Simulation summary

1. 2H-AlN, Hf at the Al position paired with Zr at the Al position, charge +1, spin 1/2, about C1 symmetry, nucleus: N with 3 Al at 1.87 to 1.89 Å and 1 Zr at 2.10 Å, 2.1 Å from the atom with the most spin: HSE06 a$_{iso}$(¹⁴N) 8.57 MHz, nitrogen-14 anisotropic hyperfine parameter (A∥ − a)/2 1.88 MHz, e²Qq/h (¹⁴N) -0.99 MHz, EFG asymmetry parameter η 0.12, net unpaired spin inside the atomic Voronoi polyhedron 0.037 electrons, atomic s spin population ρ$_s$ (PAW sphere) 0.003 electrons
2. wurtzite GaN (P6$_3$mc, hexagonal), Mg at the Ga position paired with Mn at the Ga position, charge -1, spin 2, about Cs symmetry, nucleus: N with 1 Mn at 1.89 Å, 2 Ga at 1.92 Å and 1 Mg at 2.09 Å, 1.89 Å from the atom with the most spin: HSE06 a$_{iso}$(¹⁴N) -1.63 MHz, nitrogen-14 anisotropic hyperfine parameter (A∥ − a)/2 -2.12 MHz, e²Qq/h (¹⁴N) -1.64 MHz, EFG asymmetry parameter η 0.47, net unpaired spin inside the atomic Voronoi polyhedron -0.077 electrons, atomic s spin population ρ$_s$ (PAW sphere) -0.004 electrons
3. zinc-blende BN, C at the N position paired with C at the N position, charge -1, spin 1/2, about C2v symmetry, nucleus: N with 4 B at 1.55 to 1.58 Å, 2.56 Å from the atom with the most spin, mean of 4 alike: r2SCAN on HSE06 geometries (remark: in a test radical the isotropic part was over 25% off the all-electron value) a$_{iso}$(¹⁴N) 2.00 MHz, nitrogen-14 anisotropic hyperfine parameter (A∥ − a)/2 0.84 MHz